* GaPtPd<sub>3</sub> (Pnma): r2SCAN meta-GGA occupation n_4d per Pd atom 9.3, centroid of the occupied Pd 4d PDOS (E<sub>F</sub> = 0) -2.68 eV, occupation n_5d per Pt atom 9.0, centroid of the occupied Pt 5d PDOS (E<sub>F</sub> = 0) -2.95 eV, occupation n_4s per Ga atom 1.1, centroid of the occupied Ga 4s PDOS (E<sub>F</sub> = 0) -7.20 eV